regular Si-O bond near the interface of nitrided SiO2 on Si(001), 0.9 Å into the amorphous SiO2 from interface 1, total charge 0, reaction: among the atoms of Si-O + H2, a step that breaks H-H and forms Si-H and O-H
functional: r2SCAN + transition-state theory with a kT/h prefactor
remark: one path at one site in one model; a more direct path may be much lower; a higher saddle may be missing; not checked against measurements
log10 of the ZPE-corrected forward rate constant in s⁻¹ at 125 °C: -27.0
log10 of the ZPE-corrected forward rate constant in s⁻¹ at 400 °C: -10.5
zero-point-corrected log10 of the reverse reaction rate in s⁻¹ at 125 °C: 5.6
zero-point-corrected log10 of the reverse reaction rate in s⁻¹ at 400 °C: 8.8

threefold-coordinated Ge atom with one dangling bond and three Ge neighbours, near the interface between GeO2 and Ge(001), 0.9 Å into the Ge from interface 1, total charge 0, reaction: Ge• + H2 → Ge-H + H
functional: r2SCAN+rVV10 + transition-state theory with a kT/h prefactor
remark: one path at one site in one model; not checked against measurements
log10 of the ZPE-corrected forward rate constant in s⁻¹ at 125 °C: -3.8
log10 of the ZPE-corrected forward rate constant in s⁻¹ at 400 °C: 3.3

O vacancy near the interface of the (001) face of monoclinic HfO2 on amorphous SiO2, 0.6 Å into the amorphous SiO2 from interface 1, total charge +1, reaction: H in the O vacancy → the vacancy + H on a nearby anion
functional: HSE06 + transition-state theory with a kT/h prefactor
remark: one path at one site in one model; not checked against measurements
log10 of the ZPE-corrected forward rate constant in s⁻¹ at 125 °C: -13.5
log10 of the ZPE-corrected forward rate constant in s⁻¹ at 400 °C: -2.5
zero-point-corrected log10 of the reverse reaction rate in s⁻¹ at 125 °C: 3.3
zero-point-corrected log10 of the reverse reaction rate in s⁻¹ at 400 °C: 7.5

V_O defect in the interface region of a-HfO2 on a-In2O3, 6.5 Å into the amorphous In2O3 from interface 1, total charge +1, reaction: H in the O vacancy → the vacancy + H on a nearby anion
functional: HSE06 + transition-state theory with a kT/h prefactor
remark: one path at one site in one model; not checked against measurements
log10 of the ZPE-corrected forward rate constant in s⁻¹ at 125 °C: -9.5
log10 of the ZPE-corrected forward rate constant in s⁻¹ at 400 °C: -0.1
zero-point-corrected log10 of the reverse reaction rate in s⁻¹ at 125 °C: -3.0
zero-point-corrected log10 of the reverse reaction rate in s⁻¹ at 400 °C: 3.8

regular Al-O bond near the interface of Al2O3 on cation-terminated In0.5Ga0.5As(001), 1.3 Å into the amorphous Al2O3 from interface 1, the upper cation-terminated (001) face of In0.5Ga0.5As against Al2O3, total charge 0, reaction: among the atoms of Al-O + H2, a step that breaks Ga-O, O-Al, O-Al and H-H and forms Ga-H, In-O and O-H
functional: r2SCAN+rVV10 + transition-state theory with a kT/h prefactor
remark: one path at one site in one model; a more direct path may be much lower; the start differs between HSE06 and r2SCAN; not checked against measurements
log10 of the ZPE-corrected forward rate constant in s⁻¹ at 125 °C: -11.1
log10 of the ZPE-corrected forward rate constant in s⁻¹ at 400 °C: -1.0

V_O defect in the interface region of a-Al2O3 on a-InGaZnO4, 0.6 Å into the amorphous Al2O3 from interface 1, total charge +1, reaction: H in the O vacancy → the vacancy + H on a nearby anion
functional: HSE06 + transition-state theory with a kT/h prefactor
remark: one path at one site in one model; may include a change elsewhere in the stack; not checked against measurements
log10 of the ZPE-corrected forward rate constant in s⁻¹ at 125 °C: -5.8
log10 of the ZPE-corrected forward rate constant in s⁻¹ at 400 °C: 2.1

V_O defect in the interface region of a-Al2O3 on a-InGa3Zn2O8, 0.3 Å into the amorphous InGa3Zn2O8 from interface 1, total charge 0, reaction: the O vacancy + H2 → 2 H on its cations
functional: HSE06 + transition-state theory with a kT/h prefactor
remark: one path at one site in one model; not checked against measurements
log10 of the ZPE-corrected forward rate constant in s⁻¹ at 125 °C: -3.9
log10 of the ZPE-corrected forward rate constant in s⁻¹ at 400 °C: 3.2

an N dangling bond (backed by two Ga and one Al) near the interface of Si3N4 on the polar faces of Al0.25Ga0.75N, 0.9 Å into the Al0.25Ga0.75N from interface 2, the N face, (000-1), of Al0.25Ga0.75N against Si3N4, total charge 0, reaction: N• + H2 → N-H + H
functional: HSE06 + transition-state theory with a kT/h prefactor
remark: one path at one site in one model; the released atom ends up bonded, not free; an end point may not be fully relaxed; more than one step, with one saddle converged; not checked against measurements
log10 of the ZPE-corrected forward rate constant in s⁻¹ at 125 °C: 10.7
log10 of the ZPE-corrected forward rate constant in s⁻¹ at 400 °C: 11.9

interfacial Si dangling bond with two Si and one Ge neighbours at SiO2 on Si0.5Ge0.5(001) coherently strained to Si, 0.8 Å into the Si0.5Ge0.5 from interface 2, total charge 0, reaction: Si• + H2 → Si-H + H
functional: RPBE + transition-state theory with a kT/h prefactor
remark: one path at one site in one model; the released atom ends up bonded, not free; the same calculation in HSE06 missed its lab check
log10 of the ZPE-corrected forward rate constant in s⁻¹ at 125 °C: 1.5
log10 of the ZPE-corrected forward rate constant in s⁻¹ at 400 °C: 6.4

regular network O atom close to the interface of amorphous HfO2 on amorphous InGaZn4O7, 1.8 Å into the amorphous HfO2 from interface 2, total charge +1, reaction: O-H → H on another O, sought towards the channel's middle
functional: r2SCAN + transition-state theory with a kT/h prefactor
remark: one path at one site in one model; not checked against measurements
log10 of the ZPE-corrected forward rate constant in s⁻¹ at 125 °C: 4.6
log10 of the ZPE-corrected forward rate constant in s⁻¹ at 400 °C: 8.2

Al2O3/GaN(0001) interface with a nearby oxygen vacancy, 1.1 Å into the amorphous Al2O3 from interface 1, the Ga face, (0001), of GaN against Al2O3, total charge 0, reaction: the O vacancy + H2 → 2 H on its cations
functional: RPBE + transition-state theory with a kT/h prefactor
remark: one path at one site in one model; not checked against measurements
log10 of the ZPE-corrected forward rate constant in s⁻¹ at 125 °C: 7.5
log10 of the ZPE-corrected forward rate constant in s⁻¹ at 400 °C: 10.0
zero-point-corrected log10 of the reverse reaction rate in s⁻¹ at 125 °C: -5.3
zero-point-corrected log10 of the reverse reaction rate in s⁻¹ at 400 °C: 2.4

vacant O site near the amorphous HfO2/monolayer WSe2 interface, 2.0 Å into the amorphous HfO2 from interface 1, total charge +2, reaction: H in the O vacancy + H on a nearby anion → the vacancy + H2
functional: HISS + transition-state theory with a kT/h prefactor
remark: one path at one site in one model; an end point may not be fully relaxed; the reactants have a lower arrangement; not checked against measurements
log10 of the ZPE-corrected forward rate constant in s⁻¹ at 125 °C: -0.1
log10 of the ZPE-corrected forward rate constant in s⁻¹ at 400 °C: 5.5

O vacancy near the interface of SiO2 on the ±c polar faces of 4H-SiC, 5.2 Å into the amorphous SiO2 from interface 1, the Si face, (0001), of 4H-SiC against SiO2, total charge 0, reaction: Si-Si + H2O → Si-OH + H-Si
functional: r2SCAN+rVV10 + transition-state theory with a kT/h prefactor
remark: one path at one site in one model; not checked against measurements
log10 of the ZPE-corrected forward rate constant in s⁻¹ at 125 °C: -1.3
log10 of the ZPE-corrected forward rate constant in s⁻¹ at 400 °C: 4.7
zero-point-corrected log10 of the reverse reaction rate in s⁻¹ at 125 °C: -26.8
zero-point-corrected log10 of the reverse reaction rate in s⁻¹ at 400 °C: -10.3

an O vacancy near the interface of amorphous SiO2 on amorphous InGaZnO4, 2.2 Å into the amorphous InGaZnO4 from interface 1, total charge +2, reaction: H in the O vacancy + H on a nearby anion → the vacancy + H2
functional: r2SCAN + transition-state theory with a kT/h prefactor
remark: one path at one site in one model; not checked against measurements
log10 of the ZPE-corrected forward rate constant in s⁻¹ at 125 °C: -0.1
log10 of the ZPE-corrected forward rate constant in s⁻¹ at 400 °C: 5.5
zero-point-corrected log10 of the reverse reaction rate in s⁻¹ at 125 °C: 7.8
zero-point-corrected log10 of the reverse reaction rate in s⁻¹ at 400 °C: 10.1

Si dangling bond with two Si and one O back bonds near the Si(001)/Al2O3 interface, 0.6 Å into the Si from interface 2, the lower (001) face of Si against Al2O3, total charge +1, reaction: Si-H + H on an anion → bare Si + H2
functional: r2SCAN + transition-state theory with a kT/h prefactor
remark: one path at one site in one model; the reactants have a lower arrangement; the same calculation in HSE06 missed its lab check
log10 of the ZPE-corrected forward rate constant in s⁻¹ at 125 °C: 10.2
log10 of the ZPE-corrected forward rate constant in s⁻¹ at 400 °C: 11.5

a C dangling bond (backed by three Si) near the interface of Al2O3 on 4H-SiC(0001), 1.0 Å into the 4H-SiC from interface 2, the C face, (000-1), of 4H-SiC against Al2O3, total charge +1, reaction: C-H → bare C + H in a nearby bond
functional: HSE06 + transition-state theory with a kT/h prefactor
remark: one path at one site in one model; this method missed its lab check
log10 of the ZPE-corrected forward rate constant in s⁻¹ at 125 °C: -20.9
log10 of the ZPE-corrected forward rate constant in s⁻¹ at 400 °C: -6.8

threefold-coordinated Si atom with one dangling bond and three Si neighbours, near the interface between HfSiO4 and Si(001), 0.5 Å into the Si from interface 2, the lower (001) face of Si against HfSiO4, total charge +1, reaction: Si-H + H on an anion → bare Si + H2
functional: HSE06 + transition-state theory with a kT/h prefactor
remark: one path at one site in one model; the H2 is bound to the site; the reactants have a lower arrangement; this method missed its lab check
log10 of the ZPE-corrected forward rate constant in s⁻¹ at 125 °C: -0.5
log10 of the ZPE-corrected forward rate constant in s⁻¹ at 400 °C: 5.2

near-interface Ga dangling bond backed by three N, SiO2 on the polar faces of GaN, 0.7 Å into the GaN from interface 1, the Ga face, (0001), of GaN against SiO2, total charge 0, reaction: Ga-H + H2O → Ga-OH + H2
functional: r2SCAN+rVV10 + transition-state theory with a kT/h prefactor
remark: one path at one site in one model; an end point may not be fully relaxed; more than one step, with one saddle converged; not checked against measurements
log10 of the ZPE-corrected forward rate constant in s⁻¹ at 125 °C: -20.1
log10 of the ZPE-corrected forward rate constant in s⁻¹ at 400 °C: -6.4

N DB with two Si back bonds near the Si3N4/GaN interfaces on the polar faces, 3.3 Å into the amorphous Si3N4 from interface 2, the N face, (000-1), of GaN against Si3N4, total charge 0, reaction: N-H → bare N + H on a nearby anion
functional: r2SCAN + transition-state theory with a kT/h prefactor
remark: one path at one site in one model; the reactants have a lower arrangement; not checked against measurements
log10 of the ZPE-corrected forward rate constant in s⁻¹ at 125 °C: -7.1
log10 of the ZPE-corrected forward rate constant in s⁻¹ at 400 °C: 1.3

a regular Al-O bond near the interface of amorphous Al2O3 on amorphous In3GaZn2O8, 0.1 Å into the amorphous In3GaZn2O8 from interface 1, total charge 0, reaction: Al-O + H2 → Al-H + H-O
functional: HSE06 + transition-state theory with a kT/h prefactor
remark: one path at one site in one model; not checked against measurements
log10 of the ZPE-corrected forward rate constant in s⁻¹ at 125 °C: -14.7
log10 of the ZPE-corrected forward rate constant in s⁻¹ at 400 °C: -3.2
zero-point-corrected log10 of the reverse reaction rate in s⁻¹ at 125 °C: 0.7
zero-point-corrected log10 of the reverse reaction rate in s⁻¹ at 400 °C: 5.9

O vacancy close to the o-Hf0.5Zr0.5O2(100)/a-SiO2 heterointerface, 1.8 Å into the amorphous SiO2 from interface 1, total charge +1, reaction: Si-H-Si → Si-Si + H on a nearby anion
functional: r2SCAN + transition-state theory with a kT/h prefactor
remark: one path at one site in one model; not checked against measurements
log10 of the ZPE-corrected forward rate constant in s⁻¹ at 125 °C: -5.6
log10 of the ZPE-corrected forward rate constant in s⁻¹ at 400 °C: 2.2
zero-point-corrected log10 of the reverse reaction rate in s⁻¹ at 125 °C: -27.3
zero-point-corrected log10 of the reverse reaction rate in s⁻¹ at 400 °C: -10.6

Si2N2O/Si(001), Si dangling bond (backed by three Si, a centre of the Pb family) near the interface, 0.8 Å into the Si from interface 1, total charge 0, reaction: Si-H + H2O → Si-OH + H2
functional: RPBE + transition-state theory with a kT/h prefactor
remark: one path at one site in one model; the bonds that change differ from those named; not checked against measurements
log10 of the ZPE-corrected forward rate constant in s⁻¹ at 125 °C: -10.8
log10 of the ZPE-corrected forward rate constant in s⁻¹ at 400 °C: -0.9
zero-point-corrected log10 of the reverse reaction rate in s⁻¹ at 125 °C: -15.2
zero-point-corrected log10 of the reverse reaction rate in s⁻¹ at 400 °C: -3.5

regular network O atom close to the interface of amorphous HfO2 on amorphous InGaZnO4, 0.0 Å into the amorphous HfO2 from interface 1, total charge +1, reaction: O-H → H on another O, sought towards the channel's middle
functional: r2SCAN + transition-state theory with a kT/h prefactor
remark: one path at one site in one model; may include a change elsewhere in the stack; not checked against measurements
log10 of the ZPE-corrected forward rate constant in s⁻¹ at 125 °C: 10.7
log10 of the ZPE-corrected forward rate constant in s⁻¹ at 400 °C: 11.8

a Si dangling bond (backed by three Si) near the interface of SiO2 on Si0.75Ge0.25(001) strained to Si, 0.8 Å into the Si0.75Ge0.25 from interface 2, total charge 0, reaction: Si• + HCl → Si-Cl + H
functional: LC-ωPBE + transition-state theory with a kT/h prefactor
remark: one path at one site in one model; the released atom ends up bonded, not free; not checked against measurements
log10 of the ZPE-corrected forward rate constant in s⁻¹ at 125 °C: 5.7
log10 of the ZPE-corrected forward rate constant in s⁻¹ at 400 °C: 8.9
zero-point-corrected log10 of the reverse reaction rate in s⁻¹ at 125 °C: -6.0
zero-point-corrected log10 of the reverse reaction rate in s⁻¹ at 400 °C: 1.9

Ga dangling bond (two As and one O neighbours) near the interface of Al2O3 on Ga-terminated GaAs(001), 0.5 Å into the GaAs from interface 2, the lower cation-terminated (001) face of GaAs against Al2O3, total charge 0, reaction: Ga-H → bare Ga + H in a nearby bond
functional: RPBE + transition-state theory with a kT/h prefactor
remark: one path at one site in one model; not checked against measurements
log10 of the ZPE-corrected forward rate constant in s⁻¹ at 125 °C: -14.1
log10 of the ZPE-corrected forward rate constant in s⁻¹ at 400 °C: -2.9
zero-point-corrected log10 of the reverse reaction rate in s⁻¹ at 125 °C: 11.0
zero-point-corrected log10 of the reverse reaction rate in s⁻¹ at 400 °C: 12.0

near-interface regular Si-Si bond in Si4O5N2 on Si(001), 1.0 Å into the Si from interface 1, total charge 0, reaction: Si-Si + HF → Si-F + H-Si
functional: r2SCAN + transition-state theory with a kT/h prefactor
remark: one path at one site in one model; not checked against measurements
log10 of the ZPE-corrected forward rate constant in s⁻¹ at 125 °C: -1.9
log10 of the ZPE-corrected forward rate constant in s⁻¹ at 400 °C: 4.4
zero-point-corrected log10 of the reverse reaction rate in s⁻¹ at 125 °C: -10.0
zero-point-corrected log10 of the reverse reaction rate in s⁻¹ at 400 °C: -0.4

Si dangling bond with two Si and one O back bonds near the Si(001)/HfO2 interface, 0.6 Å into the Si from interface 2, the lower (001) face of Si against HfO2, total charge 0, reaction: Si• + H2 → Si-H + H
functional: r2SCAN + transition-state theory with a kT/h prefactor
remark: one path at one site in one model; the released atom ends up bonded, not free; the same calculation in HSE06 missed its lab check
log10 of the ZPE-corrected forward rate constant in s⁻¹ at 125 °C: 6.5
log10 of the ZPE-corrected forward rate constant in s⁻¹ at 400 °C: 9.4
zero-point-corrected log10 of the reverse reaction rate in s⁻¹ at 125 °C: 5.7
zero-point-corrected log10 of the reverse reaction rate in s⁻¹ at 400 °C: 8.9

host Zr-O bond close to the interface of an amorphous ZrO2 film on amorphous SiO2, 2.1 Å into the amorphous ZrO2 from interface 1, total charge 0, reaction: Zr-O + H2O → Zr-OH + H-O
functional: HISS + transition-state theory with a kT/h prefactor
remark: one path at one site in one model; the bonds that change differ from those named; an end point may not be fully relaxed; may include a change elsewhere in the stack; more than one step, with one saddle converged; not checked against measurements
log10 of the ZPE-corrected forward rate constant in s⁻¹ at 125 °C: -13.6
log10 of the ZPE-corrected forward rate constant in s⁻¹ at 400 °C: -2.5

V_O defect in the interface region of a-Al2O3 on a-InGaZn4O7, 1.9 Å into the amorphous Al2O3 from interface 1, total charge +2, reaction: H in the O vacancy + H on a nearby anion → the vacancy + H2
functional: HSE06 + transition-state theory with a kT/h prefactor
remark: one path at one site in one model; the reactants have a lower arrangement; not checked against measurements
log10 of the ZPE-corrected forward rate constant in s⁻¹ at 125 °C: 7.1
log10 of the ZPE-corrected forward rate constant in s⁻¹ at 400 °C: 9.7

a regular Ga-O bond near the interface of amorphous HfO2 on amorphous InGa3Zn2O8, 2.2 Å into the amorphous InGa3Zn2O8 from interface 1, total charge 0, reaction: Ga-O + H2O → Ga-OH + H-O
functional: RPBE + transition-state theory with a kT/h prefactor
remark: one path at one site in one model; may include a change elsewhere in the stack; not checked against measurements
log10 of the ZPE-corrected forward rate constant in s⁻¹ at 125 °C: 4.5
log10 of the ZPE-corrected forward rate constant in s⁻¹ at 400 °C: 8.2
zero-point-corrected log10 of the reverse reaction rate in s⁻¹ at 125 °C: 5.6
zero-point-corrected log10 of the reverse reaction rate in s⁻¹ at 400 °C: 8.8

V_O near the amorphous-Al2O3/ZnO(11-20) interface, 0.5 Å into the ZnO from interface 1, total charge 0, reaction: the O vacancy + H2 → 2 H on its cations
functional: RPBE + transition-state theory with a kT/h prefactor
remark: one path at one site in one model; the H2 is bound to the site; not checked against measurements
log10 of the ZPE-corrected forward rate constant in s⁻¹ at 125 °C: 4.2
log10 of the ZPE-corrected forward rate constant in s⁻¹ at 400 °C: 8.0
zero-point-corrected log10 of the reverse reaction rate in s⁻¹ at 125 °C: -3.7
zero-point-corrected log10 of the reverse reaction rate in s⁻¹ at 400 °C: 3.3

N DB (backed by 2 Ga + 1 Al) near the Al2O3/Al0.25Ga0.75N(0001) interface, 1.1 Å into the Al0.25Ga0.75N from interface 2, the N face, (000-1), of Al0.25Ga0.75N against Al2O3, total charge 0, reaction: N-H + H′2 → N-H′ + HH′
functional: r2SCAN + transition-state theory with a kT/h prefactor
remark: one path at one site in one model; not checked against measurements
log10 of the ZPE-corrected forward rate constant in s⁻¹ at 125 °C: -18.6
log10 of the ZPE-corrected forward rate constant in s⁻¹ at 400 °C: -5.5
zero-point-corrected log10 of the reverse reaction rate in s⁻¹ at 125 °C: -18.6
zero-point-corrected log10 of the reverse reaction rate in s⁻¹ at 400 °C: -5.5